DFT results

Calculations on LaRbF4(11-20) surface [R-3m] (t_film = 8.3 Å) with DFT (LDA) yield a γ_surf of 0.50 J/m². Calculations on the (010) surface of AuCuSb [Pmm2] (10.5 Å film) with DFT-r2SCAN (remark: doubtful: it includes the strain energy of another functional's geometry) yield a γ_surf of 0.62 J/m². Calculations on the (111) surface of Mg3Cd [Pm-3m] (12.7 Å film) with DFT-PBEsol yield a γ_surf of 0.62 J/m². Calculations on the (10-11) surface of Ba2P [R-3m] (11.7 Å film) with MS2 (remark: doubtful: it includes the strain energy of another functional's geometry) yield a γ_surf of 0.39 J/m². Calculations on the (110) surface of TaNbC2 [P4/mmm] (4.4 Å film) with r²SCAN+rVV10 (remark: doubtful: it includes the strain energy of another functional's geometry) yield a γ_surf of 1.98 J/m². With PET-OMAD-S (machine-learned potential), we obtain for the (11-20) surface of RbLaCl4 [R-3m] (10.2 Å film) a γ_surf of 0.08 J/m². As measured, Cu (Fm-3m) has a mean surface energy of 1.72 J/m² (at melting point). With RPBE, we obtain for fcc Cu(111) surface (t_film = 4.2 Å) (remark: doubtful: it includes the strain energy of another functional's geometry) a γ_surf of 1.04 J/m². Calculations on Al2Ti(010) surface [Cmmm] (t_film = 18.2 Å) with PET-OMAD-S (machine-learned potential) yield a γ_surf of 1.69 J/m². With DFT-PBE, we obtain for L12 InLa3(111) surface [Pm-3m] (t_film = 14.7 Å) a γ_surf of 0.72 J/m². With PET-OMat-S (machine-learned potential), we obtain for Ti4CN(100) surface [I-4m2] (t_film = 4.2 Å) a γ_surf of 1.83 J/m². Calculations on TiHfSi2(010) surface [Pmc21] (t_film = 10.2 Å) with DFT-PBEsol yield a γ_surf of 2.62 J/m². With DFT-PBE, we obtain for MoTa6(001) surface [C2/m] (t_film = 7.2 Å) (remark: doubtful: it includes the strain energy of another functional's geometry) a γ_surf of 2.85 J/m².